Simulation summary

tetragonal Pt2 Se1 [P-4m2, tetragonal] by r2SCAN+rVV10 => ρ_calc 13.18 g/cm3, decomposition energy (negative if stable) 105 meV/atom, cohesion energy 5.15 eV atom⁻¹, electronic DOS g(EF) 0.55 per eV per atom
Ti2VSiP5 [Pnma] by r2SCAN+rVV10 => ρ_calc 4.44 g/cm3, decomposition energy (negative if stable) 58 meV/atom, cohesion energy 4.95 eV atom⁻¹, electronic DOS g(EF) 0.22 per eV per atom